{"formula": "WTiZrSi6", "sg": "No. 3", "case": "+1.5% biaxial strain in the (001) plane, other dimensions held", "xc": "PBEsol", "D(E) averaged from about 0.2 eV below to about 0.2 eV above EF [states/eV per atom]": 0.266, "strain energy Es [meV per atom]": 8.858, "direction-averaged in-plane stress σip (positive for tension) [GPa]": 6.407}
{"formula": "PbMg", "sg": "No. 51", "case": "+1% uniaxial strain along [010]", "xc": "PBEsol", "D(E) averaged from about 0.2 eV below to about 0.2 eV above EF [states/eV per atom]": 0.418, "average electron speed at the Fermi level [10⁵ m/s]": 11.65}
{"formula": "Ni2RuScO6", "sg": "No. 146", "case": "on the lattice of ScRuFe2O6", "xc": "PBE", "D(E) averaged from about 0.2 eV below to about 0.2 eV above EF [states/eV per atom]": 0.725, "spin polarization around the Fermi energy [%]": -4.01, "maximum local spin moment [Bohr magnetons]": 1.341}
{"formula": "PbGa4Si", "sg": "No. 160", "case": "-1% uniaxial strain along [0001]", "xc": "PBEsol", "D(E) averaged from about 0.2 eV below to about 0.2 eV above EF [states/eV per atom]": 0.424, "strain energy Es [meV per atom]": 0.214, "tension-positive uniaxial stress [GPa]": -0.213}
{"formula": "GaBNP", "sg": "No. 156", "case": "at 1 GPa", "xc": "rev-vdW-DF2", "D(E) averaged from about 0.2 eV below to about 0.2 eV above EF [states/eV per atom]": 0.151, "average electron speed at the Fermi level [10⁵ m/s]": 12.01}
{"formula": "Al6TaTi", "sg": "No. 12", "xc": "PBE", "D(E) averaged from about 0.2 eV below to about 0.2 eV above EF [states/eV per atom]": 0.319}
{"formula": "omega-niobium metal", "xc": "PBEsol", "remark": "doubtful: the average over energy may be far from the value at the Fermi level itself, and can even change the other way", "D(E) averaged from about 0.2 eV below to about 0.2 eV above EF [states/eV per atom]": 0.923}
{"formula": "MnFePd", "sg": "P3m1", "xc": "PW91", "remark": "not the ground state", "D(E) averaged from about 0.2 eV below to about 0.2 eV above EF [states/eV per atom]": 0.888, "average electron speed at the Fermi level [10⁵ m/s]": 3.116, "spin polarization around the Fermi energy [%]": -6.32, "maximum local spin moment [Bohr magnetons]": 3.137}
{"formula": "Al5RuW2", "sg": "No. 123", "case": "+1.12% shear strain between [100] and [001]", "xc": "LDA", "D(E) averaged from about 0.2 eV below to about 0.2 eV above EF [states/eV per atom]": 0.547, "tangential stress [GPa]": 1.165}
{"formula": "Sn2Mn5Ti", "sg": "No. 38", "xc": "PBE", "remark": "doubtful", "D(E) averaged from about 0.2 eV below to about 0.2 eV above EF [states/eV per atom]": 0.765, "spin polarization around the Fermi energy [%]": -13.35, "maximum local spin moment [Bohr magnetons]": 2.257}
{"formula": "Ge2Ga2Te5", "sg": "No. 164", "xc": "WC", "D(E) averaged from about 0.2 eV below to about 0.2 eV above EF [states/eV per atom]": 0.395}
{"formula": "Sn2AuPd", "sg": "No. 164", "case": "-1.5% uniaxial strain along [0001]", "xc": "WC", "D(E) averaged from about 0.2 eV below to about 0.2 eV above EF [states/eV per atom]": 0.416, "average electron speed at the Fermi level [10⁵ m/s]": 8.448}
{"formula": "Sn2CuAu", "sg": "No. 164", "case": "+1.6% biaxial strain in the (0001) plane", "xc": "PBE", "D(E) averaged from about 0.2 eV below to about 0.2 eV above EF [states/eV per atom]": 0.348, "average electron speed at the Fermi level [10⁵ m/s]": 10.89, "strain energy Es [meV per atom]": 4.352, "direction-averaged in-plane stress σip (positive for tension) [GPa]": 2.070}
{"formula": "MnCoCSe", "sg": "No. 31", "case": "on the lattice of CoMnCTe", "xc": "optB86b-vdW", "D(E) averaged from about 0.2 eV below to about 0.2 eV above EF [states/eV per atom]": 0.570, "spin polarization around the Fermi energy [%]": -1.71, "maximum local spin moment [Bohr magnetons]": 2.567}
{"formula": "B2 PtTi", "sg": "No. 221", "xc": "PBEsol", "D(E) averaged from about 0.2 eV below to about 0.2 eV above EF [states/eV per atom]": 1.405, "average electron speed at the Fermi level [10⁵ m/s]": 3.952}
{"formula": "PtVS2Se2", "sg": "No. 12", "xc": "PBE+D3(BJ)", "D(E) averaged from about 0.2 eV below to about 0.2 eV above EF [states/eV per atom]": 0.401, "spin polarization around the Fermi energy [%]": 65.63, "maximum local spin moment [Bohr magnetons]": 1.242}